LAK on r2SCAN geometries predicts that an In atom (bonded to 5 O; 3.56 Å from the defect) at an O vacancy holding one H (charge +1; as H on metal; the missing O was bonded to 1 In, 1 Ga and 1 Zn; nearest metals In at 2.0 Å, Zn at 2.0 Å, Ga at 3.4 Å, In at 3.6 Å and Zn at 4.1 Å) in InGaZnO4 in a low-density amorphous state at 4.75 g/cm³ (remark: such values missed their lab check, which had only other elements; a learned potential made the glass; the sign means little, as η is near 1) has a C_Q(¹¹⁵In) of 107 MHz.
r2SCAN gives an In atom (bonded to 6 O at 2.08 to 2.51 Å) in amorphous InGaO_x (In/Ga = 3/1) (defect-free quenched configuration #4) (remark: such values missed their lab check, which had only other elements; a learned potential made the glass) a C_Q(¹¹⁵In) of -148 MHz and an electric field gradient asymmetry parameter of 0.16.
LAK on r2SCAN geometries predicts that an In atom (bonded to 6 O; 3.94 Å from the defect) at an O vacancy (charge 0; the missing O was bonded to 2 In and 3 Zn; nearest metals Zn at 1.7 Å, In at 2.0 Å, Zn at 2.2 Å, Zn at 2.6 Å and In at 2.6 Å) in amorphous InZnO_x (In/Zn = 1/1) (remark: such values missed their lab check, which had only other elements; a learned potential made the glass) has a C_Q(¹¹⁵In) of 134 MHz.
HSE06 on r2SCAN geometries predicts that an In atom (bonded to 6 O; to 5 O without the defect; 3.90 Å from the defect) at an O vacancy holding two H (charge 0; as two H on metals; the missing O was bonded to 2 In, 1 Ga and 1 Zn; nearest metals Zn at 1.9 Å, In at 2.2 Å, Ga at 2.3 Å, In at 2.6 Å and Zn at 3.1 Å) in amorphous mixed oxide of indium, gallium and zinc in the atomic proportions 2:1:2 (remark: such values missed their lab check, which had only other elements; a learned potential made the glass; includes a lasting rearrangement of the glass) has a C_Q(¹¹⁵In) of 211 MHz.
HSE06 on r2SCAN geometries gives an In atom (bonded to 5 O; to 6 O without the defect; 2.54 Å from the defect) at an O vacancy (charge +2; the missing O was bonded to 4 In; nearest metals In at 2.3 Å, In at 2.3 Å, In at 2.5 Å, In at 2.6 Å and Ga at 3.7 Å) in amorphous mixed oxide of indium, gallium and zinc in the atomic proportions 4:1:1 (remark: such values missed their lab check, which had only other elements; a learned potential made the glass) a C_Q(¹¹⁵In) of 113 MHz.
r2SCAN gives an In atom (bonded to 5 O and 1 H; to 5 O without the defect; 2.03 Å from the defect) at interstitial H (charge -1; as H on metal; nearest metals Ga at 1.8 Å, In at 2.0 Å, Zn at 2.5 Å, In at 3.1 Å and Ga at 3.2 Å) in amorphous mixed oxide of indium, gallium and zinc in the atomic proportions 2:1:1 (remark: such values missed their lab check, which had only other elements; a learned potential made the glass; usually not the lowest form at this charge) a C_Q(¹¹⁵In) of 106 MHz and an electric field gradient asymmetry parameter of 0.73.
LAK on r2SCAN geometries predicts that an In atom (bonded to 5 O at 2.08 to 2.22 Å) in amorphous-phase In2O3 (defect-free quenched configuration #4) (remark: such values missed their lab check, which had only other elements; a learned potential made the glass) has a C_Q(¹¹⁵In) of 184 MHz.
HSE06 on r2SCAN geometries gives an In atom (bonded to 6 O; 2.68 Å from the defect) at an O vacancy holding two H (charge +2; as one H on metal and a hydroxyl; the missing O was bonded to 2 In and 2 Zn; nearest metals In at 2.0 Å, Zn at 2.1 Å, In at 2.7 Å, Zn at 3.3 Å and Zn at 3.4 Å) in amorphous InZnO_x (In/Zn = 2/1) (remark: such values missed their lab check, which had only other elements; a learned potential made the glass) a C_Q(¹¹⁵In) of -140 MHz.